PBEsol predicts that a thin (101)-oriented layer of Ir3Si (~11 Å thick) has an a-axis lattice constant of 5.221 Å, a b lattice parameter of 9.531 Å, a mean NN distance of 2.434 Å and a distance between the outermost atomic planes of 9.023 Å.
r2SCAN+rVV10 gives a (100) slab of PbSe2 (I4/mcm) (slab thickness = 9.6 Å) a surface energy γ of 0.53 J m-2.
HSEsol predicts that the (10-10) surface of Ca4RhAg3 (R-3m) (4.4 Å film) has a work function φ of 2.65 eV.
HSE06 gives Ge substituting for In (6-fold site) in MgCdIn4O8 (C2/m) (1 in 8) a computed max. energy gap near EF of 1.513 eV and a computed E_LUMO − E_HOMO of 0.000 eV.
r2SCAN predicts that Al3MnSc4 (P4/mmm) has an average volume per atom of 19.3 Å^3/atom.
sX-LDA predicts that the B(N) defect in MnN (I4/mmm) (site fraction 1/16) has a largest on-site spin moment of 4.178 μB.
rVV10 gives a 2D sheet of LaAt3 (Cmcm) (2-layer) a me* of 1.21 m_e.
PET-OMat-S (machine-learned potential) gives the neutral v(Y) defect in Ru2YGeP (I4mm) (vs. pure elements, 25 atoms/cell) a defect formation enthalpy ΔHf of 3.73 eV.
HSE06 gives Cd2Zn5S6Se (R3m) a computed max. energy gap near EF of 1.786 eV and a computed E_LUMO − E_HOMO of 1.786 eV.
HSE06 gives the Au(Ag) defect (site 1 of 4) in Al7Ag5 (Pm) (site fraction 1/10) (remark: doubtful) an average DOS within approximately ±0.4 eV of the Fermi level of 0.215 states/eV per atom.
vdW-DF3-opt1 predicts that HfSiC2 (P-4m2) has a computed E_LUMO − E_HOMO of 0.000 eV.
HSE06 predicts that BeMgGe2P3Sb (P1) has a heat of formation of -0.21 eV atom⁻¹.
r2SCAN gives a neutral Cu vacancy (next to 6 Al, 3 Cu and 1 Ru) in RuCu4Al5 (Cm) (30-atom cell, from the pure elements) a defect formation enthalpy ΔHf of 1.52 eV.
LDA gives RuCaSrBaO6 (F-43m) (remark: not the ground state; doubtful) a heat of formation of -2.68 eV atom⁻¹.
r2SCAN+rVV10 gives a (100) slab of WGaInO6 (P-42_1m) (slab thickness = 4.7 Å) a surface energy γ of 1.26 J m-2.
r2SCAN gives the (001) surface of BaCdS2 (Pnma) (6.9 Å film) an E_vac − E_VBM of 6.22 eV.
vdW-DF3-opt2 gives a neutral N vacancy (next to 1 Ta and 5 Zr) in Zr3TaN2 (Cmcm) (24-atom cell) an average DOS within approximately ±0.4 eV of the Fermi level of 0.549 states/eV per atom.
r2SCAN+SOC predicts that the (0001) surface of Pt2AgTe3 (P-3m1) (15.5 Å film) (remark: doubtful: it includes the strain energy of another functional's geometry) has a surface energy γ of 0.16 J m-2.
rev-vdW-DF2 gives the neutral Cu(i) defect in Al4Ga3P6As (R3m) (vs. pure elements, 56 atoms/cell) (remark: doubtful: it includes the strain energy of another functional's geometry) a defect formation enthalpy ΔHf of 1.92 eV.
vdW-DF2 predicts that the Mn(Ru) defect in Ru2Ba3NaO9 (P6_3/mmc) (site fraction 1/4) (remark: not the ground state) has a computed E_LUMO − E_HOMO of 0.000 eV.
OFR2 predicts that ordered Zr0.875Ti0.125N (P4/mmm) has an average DOS within approximately ±0.4 eV of the Fermi level of 0.349 states/eV per atom.
r2SCAN gives a (010) slab of AgOF (C2/m) (slab thickness = 4.8 Å) an electron affinity of 5.51 eV.
HSE06 gives the neutral v(Mg) defect (site 1 of 4) in ordered Ba0.75Sr0.25Mg2 (P3m1) (simulation box of 36 atoms) an average DOS within approximately ±0.4 eV of the Fermi level of 0.693 states/eV per atom.
r2SCAN gives the Zn(Si) defect in NiIrSi (F-43m) (site fraction 1/8) an average DOS within approximately ±0.4 eV of the Fermi level of 0.485 states/eV per atom.